CaMgO2 [Pnma, #62], p-type carriers
functional: HSE06 + spin-orbit coupling
thermopower at 600 K for a doping level of 1e+18 cm⁻³: 759 μV/K
thermopower at 600 K for a doping level of 1e+19 cm⁻³: 561 μV/K
thermopower at 600 K for a doping level of 1e+20 cm⁻³: 363 μV/K
thermopower at 600 K for a doping level of 1e+21 cm⁻³: 174 μV/K

Mg3WN3 [Cmcm], holes
functional: r2SCAN + spin-orbit coupling
remark: The undoped crystal's own electrons and holes change the coefficient by 10 μV/K or more up to 10²⁰ per cm³ at 300 K, up to 10²⁰ at 600 K and up to 10²¹ at 900 K, and the second set's often at heavier doping and lower temperature too. Those values, of which some even have their sign reversed, hang on the overlap, and on giving electrons and holes the same relaxation time. r2SCAN can close a real gap
thermopower at 600 K for a doping level of 1e+18 cm⁻³: -3 μV/K
thermopower at 600 K for a doping level of 1e+19 cm⁻³: -3 μV/K
thermopower at 600 K for a doping level of 1e+20 cm⁻³: -2 μV/K
thermopower at 600 K for a doping level of 1e+21 cm⁻³: -14 μV/K

TlSmSe2 [R-3m], electrons
functional: HSE06
thermopower at 600 K for a doping level of 1e+18 cm⁻³: -695 μV/K
thermopower at 600 K for a doping level of 1e+19 cm⁻³: -497 μV/K
thermopower at 600 K for a doping level of 1e+20 cm⁻³: -301 μV/K
thermopower at 600 K for a doping level of 1e+21 cm⁻³: -118 μV/K

SmN [Fm-3m], electrons
functional: r2SCAN + spin-orbit coupling
remark: The undoped crystal's own electrons and holes change the coefficient by 10 μV/K or more up to 10¹⁸ per cm³ at 300 K, up to 10¹⁹ at 600 K and up to 10²⁰ at 900 K, and the second set's often at heavier doping and lower temperature too. Those values hang on the gap, and on giving electrons and holes the same relaxation time. r2SCAN usually makes a gap too narrow. In the DFT code and without spin-orbit coupling, HSE06 gives these bands a gap of 0.65 eV
thermopower at 600 K for a doping level of 1e+18 cm⁻³: -111 μV/K
thermopower at 600 K for a doping level of 1e+19 cm⁻³: -170 μV/K
thermopower at 600 K for a doping level of 1e+20 cm⁻³: -118 μV/K

C16H6O8Pb2 [C2/m, #12], conduction electrons
functional: HSE06 + spin-orbit coupling
thermopower at 600 K for a doping level of 1e+18 cm⁻³: -621 μV/K
thermopower at 600 K for a doping level of 1e+19 cm⁻³: -423 μV/K
thermopower at 600 K for a doping level of 1e+20 cm⁻³: -228 μV/K
thermopower at 600 K for a doping level of 1e+21 cm⁻³: -78 μV/K

MgZn3O4 [Pmn2_1, #31], conduction electrons
functional: r2SCAN + spin-orbit coupling
thermopower at 600 K for a doping level of 1e+18 cm⁻³: -413 μV/K
thermopower at 600 K for a doping level of 1e+19 cm⁻³: -222 μV/K
thermopower at 600 K for a doping level of 1e+20 cm⁻³: -76 μV/K

La3SiN4F [Pnma, #62], p-type carriers
functional: r2SCAN + spin-orbit coupling
thermopower at 600 K for a doping level of 1e+18 cm⁻³: 715 μV/K
thermopower at 600 K for a doping level of 1e+19 cm⁻³: 517 μV/K
thermopower at 600 K for a doping level of 1e+20 cm⁻³: 318 μV/K
thermopower at 600 K for a doping level of 1e+21 cm⁻³: 119 μV/K

orthorhombic LiGaS2, conduction electrons
functional: r2SCAN + spin-orbit coupling
thermopower at 600 K for a doping level of 1e+18 cm⁻³: -592 μV/K
thermopower at 600 K for a doping level of 1e+19 cm⁻³: -400 μV/K
thermopower at 600 K for a doping level of 1e+20 cm⁻³: -246 μV/K
thermopower at 600 K for a doping level of 1e+21 cm⁻³: -127 μV/K

VRuAs [F-43m], electrons
functional: HSE06 + spin-orbit coupling
thermopower at 600 K for a doping level of 1e+18 cm⁻³: -718 μV/K
thermopower at 600 K for a doping level of 1e+19 cm⁻³: -520 μV/K
thermopower at 600 K for a doping level of 1e+20 cm⁻³: -326 μV/K
thermopower at 600 K for a doping level of 1e+21 cm⁻³: -161 μV/K

Ag2VO2(PO4) [C2/m, #12], conduction electrons
functional: r2SCAN + spin-orbit coupling
remark: The electrons are so heavy that they may hop rather than move in bands, which the calculation assumes
thermopower at 600 K for a doping level of 1e+18 cm⁻³: -796 μV/K
thermopower at 600 K for a doping level of 1e+19 cm⁻³: -598 μV/K
thermopower at 600 K for a doping level of 1e+20 cm⁻³: -399 μV/K
thermopower at 600 K for a doping level of 1e+21 cm⁻³: -197 μV/K

double perovskite Sr2AlTaO6, conduction electrons
functional: r2SCAN + spin-orbit coupling
thermopower at 600 K for a doping level of 1e+18 cm⁻³: -666 μV/K
thermopower at 600 K for a doping level of 1e+19 cm⁻³: -469 μV/K
thermopower at 600 K for a doping level of 1e+20 cm⁻³: -276 μV/K
thermopower at 600 K for a doping level of 1e+21 cm⁻³: -122 μV/K

Tl2GeS3 [P-1, #2], conduction electrons
functional: HSE06 + spin-orbit coupling
thermopower at 600 K for a doping level of 1e+18 cm⁻³: -628 μV/K
thermopower at 600 K for a doping level of 1e+19 cm⁻³: -431 μV/K
thermopower at 600 K for a doping level of 1e+20 cm⁻³: -249 μV/K
thermopower at 600 K for a doping level of 1e+21 cm⁻³: -99 μV/K

pyrite-type PdN2, conduction electrons
functional: r2SCAN + spin-orbit coupling
remark: The undoped crystal's own electrons and holes change the coefficient by 10 μV/K or more up to 10²⁰ per cm³ at 300 K, up to 10²¹ at 600 K and up to 10²¹ at 900 K, and the second set's often at heavier doping and lower temperature too. Those values, of which some even have their sign reversed, hang on the gap, and on giving electrons and holes the same relaxation time. r2SCAN usually makes a gap too narrow. HSE06 gives these bands a gap of 0.16 eV
thermopower at 600 K for a doping level of 1e+18 cm⁻³: 9 μV/K
thermopower at 600 K for a doping level of 1e+19 cm⁻³: 6 μV/K
thermopower at 600 K for a doping level of 1e+20 cm⁻³: -22 μV/K
thermopower at 600 K for a doping level of 1e+21 cm⁻³: -73 μV/K

rutile PtO2, conduction electrons
functional: r2SCAN + spin-orbit coupling
remark: The undoped crystal's own electrons and holes change the coefficient by 10 μV/K or more up to 10²¹ per cm³ at 300 K, up to 10²¹ at 600 K and up to 10²¹ at 900 K, and the second set's often at heavier doping and lower temperature too. Those values hang on the overlap, and on giving electrons and holes the same relaxation time. r2SCAN can close a real gap. HSE06 gives these bands a gap of 0.74 eV
thermopower at 600 K for a doping level of 1e+18 cm⁻³: -45 μV/K
thermopower at 600 K for a doping level of 1e+19 cm⁻³: -45 μV/K
thermopower at 600 K for a doping level of 1e+20 cm⁻³: -48 μV/K
thermopower at 600 K for a doping level of 1e+21 cm⁻³: -66 μV/K

CdZnSe2 [I-42d], holes
functional: r2SCAN + spin-orbit coupling
thermopower at 600 K for a doping level of 1e+18 cm⁻³: 608 μV/K
thermopower at 600 K for a doping level of 1e+19 cm⁻³: 411 μV/K
thermopower at 600 K for a doping level of 1e+20 cm⁻³: 224 μV/K
thermopower at 600 K for a doping level of 1e+21 cm⁻³: 93 μV/K

Ge5Si11 [P1, #1], p-type carriers
functional: r2SCAN + spin-orbit coupling
remark: The undoped crystal's own electrons and holes change the coefficient by 10 μV/K or more up to 10¹⁹ per cm³ at 900 K, and the second set's often at heavier doping and lower temperature too. Those values hang on the gap, and on giving electrons and holes the same relaxation time. r2SCAN usually makes a gap too narrow. HSE06 gives these bands a gap of 1.03 eV
thermopower at 600 K for a doping level of 1e+18 cm⁻³: 571 μV/K
thermopower at 600 K for a doping level of 1e+19 cm⁻³: 384 μV/K
thermopower at 600 K for a doping level of 1e+20 cm⁻³: 201 μV/K
thermopower at 600 K for a doping level of 1e+21 cm⁻³: 55 μV/K

LiHoS2 [R-3m, #166], conduction electrons
functional: r2SCAN + spin-orbit coupling
thermopower at 600 K for a doping level of 1e+18 cm⁻³: -606 μV/K
thermopower at 600 K for a doping level of 1e+19 cm⁻³: -408 μV/K
thermopower at 600 K for a doping level of 1e+20 cm⁻³: -217 μV/K
thermopower at 600 K for a doping level of 1e+21 cm⁻³: -72 μV/K

PbSbF7 [P-1], holes
functional: r2SCAN + spin-orbit coupling
remark: The holes are so heavy that they may hop rather than move in bands, which the calculation assumes
thermopower at 600 K for a doping level of 1e+18 cm⁻³: 765 μV/K
thermopower at 600 K for a doping level of 1e+19 cm⁻³: 566 μV/K
thermopower at 600 K for a doping level of 1e+20 cm⁻³: 369 μV/K
thermopower at 600 K for a doping level of 1e+21 cm⁻³: 180 μV/K

YWN3 [R3c, #161], p-type carriers
functional: HSE06 + spin-orbit coupling
thermopower at 600 K for a doping level of 1e+18 cm⁻³: 783 μV/K
thermopower at 600 K for a doping level of 1e+19 cm⁻³: 585 μV/K
thermopower at 600 K for a doping level of 1e+20 cm⁻³: 388 μV/K
thermopower at 600 K for a doping level of 1e+21 cm⁻³: 201 μV/K

CaMg2WN4 [Pmn2_1, #31], p-type carriers
functional: r2SCAN + spin-orbit coupling
thermopower at 600 K for a doping level of 1e+18 cm⁻³: 840 μV/K
thermopower at 600 K for a doping level of 1e+19 cm⁻³: 642 μV/K
thermopower at 600 K for a doping level of 1e+20 cm⁻³: 444 μV/K
thermopower at 600 K for a doping level of 1e+21 cm⁻³: 248 μV/K

ScGaAl2O6 [C2/c, #15], conduction electrons
functional: r2SCAN + spin-orbit coupling
thermopower at 600 K for a doping level of 1e+18 cm⁻³: -555 μV/K
thermopower at 600 K for a doping level of 1e+19 cm⁻³: -362 μV/K
thermopower at 600 K for a doping level of 1e+20 cm⁻³: -206 μV/K
thermopower at 600 K for a doping level of 1e+21 cm⁻³: -134 μV/K

rock-salt RbBr [Fm-3m], holes
functional: r2SCAN + spin-orbit coupling
thermopower at 600 K for a doping level of 1e+18 cm⁻³: 785 μV/K
thermopower at 600 K for a doping level of 1e+19 cm⁻³: 586 μV/K
thermopower at 600 K for a doping level of 1e+20 cm⁻³: 389 μV/K
thermopower at 600 K for a doping level of 1e+21 cm⁻³: 203 μV/K

BaSr3Ge2 [Pmc2_1, #26], p-type carriers
functional: r2SCAN + spin-orbit coupling
remark: The undoped crystal's own electrons and holes change the coefficient by 10 μV/K or more up to 10¹⁸ per cm³ at 600 K and up to 10¹⁹ at 900 K, and the second set's often at heavier doping and lower temperature too. Those values, of which some even have their sign reversed, hang on the gap, and on giving electrons and holes the same relaxation time. r2SCAN usually makes a gap too narrow. HSE06 gives these bands a gap of 0.54 eV
thermopower at 600 K for a doping level of 1e+18 cm⁻³: 162 μV/K
thermopower at 600 K for a doping level of 1e+19 cm⁻³: 324 μV/K
thermopower at 600 K for a doping level of 1e+20 cm⁻³: 160 μV/K
thermopower at 600 K for a doping level of 1e+21 cm⁻³: 73 μV/K

Rb2PtAs2 [Cmcm], electrons
functional: r2SCAN + spin-orbit coupling
remark: The undoped crystal's own electrons and holes change the coefficient by 10 μV/K or more up to 10¹⁹ per cm³ at 600 K and up to 10²⁰ at 900 K, and the second set's often at heavier doping and lower temperature too. Those values hang on the gap, and on giving electrons and holes the same relaxation time. r2SCAN usually makes a gap too narrow. HSE06 gives these bands a gap of 1.15 eV
thermopower at 600 K for a doping level of 1e+18 cm⁻³: -214 μV/K
thermopower at 600 K for a doping level of 1e+19 cm⁻³: -480 μV/K
thermopower at 600 K for a doping level of 1e+20 cm⁻³: -308 μV/K
thermopower at 600 K for a doping level of 1e+21 cm⁻³: -116 μV/K